DFT results

Crystal; System; Functional; Remark; Binding energy of the Ru 3d5/2 photoemission line (zero at the Fermi level, calibrated using one measured line) [eV]; Ruthenium 3d5/2 core-electron binding energy shift (ΔCEBE) from the same level in the substrate [eV]; Initial-state Ru 3d5/2 chemical shift referenced to the substrate signal [eV]; Ru 3d5/2 final-state shift vs. the substrate line [eV]
clean Ru(0001) surface; "surface Ru atom (bonded to H and 9 Ru; level with the adsorbate-free surface's top heavy atom; one of 2 alike) beside the adsorbed product of the step NMe2* → MeN=CH2* + H* (earlier: NMe2 is adsorbed alone), areal coverage of 0.99 per square nanometer"; r2SCAN ΔSCF on r2SCAN+rVV10 geometries; "its lab check passed, but had no case like this; the product may have lower forms"; 279.69; -0.31; -0.23; -0.08